DFT results

crystal	symmetry	case	theory	result
B6P5N	P31m	-	LDA	theoretical bandgap energy 0.89 eV
TaW	Pm-3m	(110) surface, 4.6 Å film	PBE	E_surf 2.88 J/m2
Hf2ZrTiO8	I-42m, #121	neutral V_Hf center, 24-atom supercell, elemental reference states	MACE-MPA-0 (machine-learned potential)	ΔEf 15.86 eV
β-GaS	-	nanosheet, 2 monolayers	r²SCAN+D4	CBM depth below vacuum 3.80 eV